Computed values

Within r2SCAN meta-GGA, Zr4GaN2 (Cmcm) is found to have a Zr–N nearest-neighbor distance of 2.26 Å and a Zr–Ga nearest-neighbor distance of 2.70 Å.